Crystal & Symmetry & System & Method & Remark & Result \\
\hline
a Si dangling bond (backed by three Si) near the interface of SiO2 on Si(001) (model 3) & - & 0.8 Å into the Si from interface 2, total charge 0, reaction: Si• + NH3 → Si-NH2 + H & r2SCAN + transition-state theory with a kT/h prefactor & one path at one site in one model; the bonds that change differ from those named; the released atom ends up bonded, not free; the products have a lower arrangement; not checked against measurements & log10 of the ZPE-corrected reverse rate constant in s⁻¹ at 125 °C 4.5; log10 of the ZPE-corrected reverse rate constant in s⁻¹ at 400 °C 8.2 \\
Rh 2-mer on Si(111) with a complete CH$_{3}$ termination of one CH$_{3}$ on every top Si atom & - & unreacted with the surface & rev-vdW-DF2 & the same calculation in r2SCAN+rVV10 missed its lab check; may include a change of the surface itself; an atom lies within the surface; the lowest form lies wholly beneath the top layer; the two forms lie at unlike depths, so it's no preference of shape & heaped or upright form energy, taken relative to the flat-lying form 5.53 eV \\
ordered In$_{0.25}$Al$_{0.75}$P & P$\bar{4}$3m & $\mathrm{Zn_{Al}}$, an ordered alloy & DFT (r2SCAN) & - & Bader charge on Zn for defect charge state q = +1 0.66 e; Bader charge on Zn for defect charge state q = 0 0.67 e; Bader charge on Zn for defect charge state q = -1 0.68 e \\
a-InGaZnO (In:Ga:Zn = 2:1:2) & - & In atom (bonded to 4 O and 1 H; to 5 O without the defect; 2.17 Å from the defect) at an O vacancy holding two H (charge +2; as one H on metal and a hydroxyl; the missing O was bonded to 1 In, 1 Ga and 1 Zn; nearest metals Ga at 1.7 Å, In at 2.3 Å, Zn at 2.4 Å, In at 3.3 Å and Zn at 3.4 Å) & DFT (r2SCAN) & not checked against measurements; a learned potential made the glass; without the cell's charged background, about 0.2 eV higher per unit of positive charge; with the core hole its sign may differ & initial-state ΔBE(In 1s) vs. the In mean in the defect-free film 0.61 eV; defect-induced initial-state shift in the In 1s binding energy of the same atom 0.82 eV \\
Co(tmeda)Cl$_{2}$* + SiH$_{3}$* → Co(tmeda)Cl* + SiH$_{3}$Cl* on Co/Si-terminated CoSi$_{2}$(110) & - & tmeda: tetramethylethylenediamine & RPBE//rev-vdW-DF2 & only an estimate, as no saddle converged; further bonds break past the saddle & activation barrier from reactants adsorbed at infinite separation 0.44 eV \\
Hf$_{0.5}$Zr$_{0.5}$O$_{2}$ with the monoclinic P21/c structure, Zn acceptors on 3.12% of the cation sublattice, O-site vacancies (1.56%) providing charge compensation & - & clamped to the polar phase's (001) plane at +2% biaxial strain, in its own lowest orientation, one quasi-random Zr16Hf15ZnO63 cell & HSE06 on r2SCAN+rVV10 geometries & not checked against measurements & ΔE$_{HOMO}$ relative to the polar Pca2_1 film, aligned at the anions -0.02 eV; anion-aligned conduction band edge, with the polar Pca21 film's conduction band edge as zero 0.28 eV \\
thermal ALD cycle WCl$_{6}$ / purge / CH$_{3}$OH / purge for W on W(110) & - & doses: 10 Pa for 2 s then 100 Pa for 10 s, with 5 s purges & a mean-field microkinetic model on r2SCAN+rVV10//rev-vdW-DF2 (worse than guessing on published processes) & this model missed its lab check; saturation is unsure, as dense layers rebuild the surface; no growth of W, with solid WCl3 favoured; that may be false, as this functional puts deposition too far uphill & net growth per cycle (GPC) of W at 200 °C 0.00 atoms/nm² \\
bismuth cluster (n = 6) on a monolayer MoSe$_{2}$ support & - & lowest flat-lying form & r2SCAN+rVV10 & the flat form isn't level & minimum Bi–Bi distance within the cluster 2.85 angstrom; minimum distance to surface Se atoms 3.03 angstrom; Σq_Bader over the cluster atoms 0.30 e; Hirshfeld-partitioned net spin moment on the supported cluster 0.2 Bohr magnetons; cluster adhesion energy referenced to the unrelaxed gas-phase cluster in its supported shape (positive means bound) 1.30 eV \\